DFT results

Formula & Symmetry & Functional & Result \\
\hline
trigonal SrSiTeO₆ & P312 & r2SCAN & first-order pressure coefficient of the electronic gap 46.9 meV/GPa; calculated band-gap deformation potential dE_g/d ln V -5.27 eV; calculated slope of the minimum direct gap vs. ln(V/V0) -5.75 eV; bulk modulus under hydrostatic loading 112 GPa \\
C22H26O6S & Amm2 & r2SCAN+rVV10 & volume per atom 9.6 Å3/atom \\
CaNiCrO(PO4)2 & Pnma & r2SCAN+U & conduction-band effective mass 19.00 m₀ \\
ZrCr2 & Cmcm & r2SCAN & enthalpy of formation 0.13 eV/atom \\
monoclinic Rh₃Sc₂O₈ & C2/m & HSE06 & highest Rh on-site moment magnitude within atom-centered spheres 0.27 μ_B; highest O on-site moment magnitude within atom-centered spheres 0.12 μ_B \\
orthorhombic Sn₉Mg₂Sr₃ & Immm & r2SCAN & Drude plasma frequency 3.86 eV; square root of the mean-square Fermi velocity 6.15 ×10⁵ m/s; ρ0 × λ 22.1 ×10⁻¹⁶ Ω m²; minimum plasma frequency 3.42 eV; largest intraband plasma frequency 4.43 eV; ρ0λ along the best axis 18.7 ×10⁻¹⁶ Ω m² \\
orthorhombic UCoTlSe₃ & Cmcm & r2SCAN+rVV10 & shortest Co–Se bond length 2.40 Å; shortest U–Se bond length 2.81 Å; shortest Tl–Se bond length 3.31 Å \\
TlMgVBr6 & C2 & r2SCAN+U+rVV10 & energy above the convex hull 40 meV/atom; ρ 4.51 g/cm3; spin-orbit-corrected formation energy per atom -1.194 eV/atom \\